DFT results

crystal & space group & method & result & experiment \\
\hline
Rh10BP4 & R-3m & r²SCAN & absorptive part of the interband relative permittivity at 0.5 eV 91; absorptive part of the interband relative permittivity at 0.75 eV 48; absorptive part of the interband relative permittivity at 1 eV 30; absorptive part of the interband relative permittivity at 1.25 eV 19; absorptive part of the interband relative permittivity at 1.5 eV 13; absorptive part of the interband relative permittivity at 2 eV 12 & - \\
Sr3LaCo2Ta2O12 & Pm & r2SCAN+U shifted to the HSE06 gap & long-wavelength refractive index 2.14; electronic part of the relative permittivity (εel) 4.59; index of refraction at 589 nm 2.26; long-wavelength Δn 0.125; optical anisotropy Δn (589 nm) 0.247; photon energy at which the direct absorption coefficient reaches 1 μm⁻¹ 2.38 eV & - \\
TiNb3In2C2 & P3m1 & r²SCAN & DOS at the Fermi level 0.32 per eV per atom & - \\
SrMg2Pt3 & P6/mmm & r²SCAN & absorptive part of the interband relative permittivity at 0.5 eV 21; absorptive part of the interband relative permittivity at 0.75 eV 25; absorptive part of the interband relative permittivity at 1 eV 36; absorptive part of the interband relative permittivity at 1.25 eV 21; absorptive part of the interband relative permittivity at 1.5 eV 14; absorptive part of the interband relative permittivity at 2 eV 14 & - \\
Mn2Ti3Sn(PO4)6 & R3 & r2SCAN+U & bandgap pressure coefficient αP -2.3 meV/GPa; calculated bandgap volume deformation potential αV 0.31 eV; calculated rate of change of the minimum vertical gap with the natural logarithm of volume -0.08 eV; slope of ln(magnetic moment) vs. ln(volume) 0.09; bulk modulus of elasticity 137 GPa & - \\
LuAuS2 (lutetium gold sulfide) & P6_3/mmc & r2SCAN+rVV10 & electron density-of-states effective mass 1.9 m0; effective density of states for electrons at T = 300 K 6.6e+19 per cm³; energy offset of the second conduction band from the first 0.56 eV; valence-band hole effective mass 0.54 m0; mh* (DOS) 0.86 m0; VB effective density of states at 300 K 2e+19 per cm³ & - \\
Sc4AuAsTe2 & P2/m & r²SCAN & lightness (L*) 65; CIELAB a* -1; b* coordinate in CIELAB colour space -3; chroma (C*ab) 3 & - \\
PN4H8Cl & Pbcn & HSE & calculated Eg^dir 6.51 eV; bandgap calculated with spin–orbit coupling (SOC) 6.50 eV & - \\
Mg2MnWO6 & P21/c & r2SCAN+U & number of 3d electrons per manganese atom in filled states 5.1; normalized first moment of the occupied Mn 3d projected density of states about the VBM -2.72 eV; number of 5d electrons per tungsten atom in filled states 3.0; normalized first moment of the occupied W 5d projected density of states about the VBM -5.87 eV; number of 2p electrons per oxygen atom in filled states 5.1; normalized first moment of the occupied O 2p projected density of states about the VBM -3.94 eV & - \\
Sr2ScRh4Sb3 & P-4m2 & r²SCAN & wavelength of the dip in reflectivity 570 nm; reflectivity at the dip 42 % & - \\
PuNi3-type YNi3 & - & r²SCAN & magnetic moment 0.17 μB/atom & saturation moment per atom = 0.04 μB \\
La2Ir4Sb3As & P-4m2 & r²SCAN & ⟨ε2^inter⟩ (800–2500 nm) 23 & - \\
intermetallic MgAu4In & Cmmm & r²SCAN & Re(ε) at 633 nm -17; imaginary part of the dielectric function at 633 nm 9.7 & - \\
BaYPt2Ga2 & P-3m1 & r²SCAN & width of the hyperbolic frequency range 0.18 eV; ⟨ε2^inter⟩ (800–2500 nm) 28 & - \\
α-CrF4 & - & r2SCAN+U+rVV10 & bulk modulus B0 36 GPa & - \\
intermetallic Mg2MnRh3 & Cmmm & r²SCAN & slope of ln(magnetic moment) vs. ln(volume) 0.61; bulk modulus of elasticity 141 GPa & - \\